Task: estimate the DFT (LDA) result for orthorhombic La2Cu4GeSbP2 [I212121, No. 24] (remark: doubtful: it includes the strain energy of another functional's geometry).
Answer: enthalpy of mixing ΔH_mix from the P-4m2 end members La2Cu4GeSb3 and La2Cu4GeP3 -1.142 meV atom⁻¹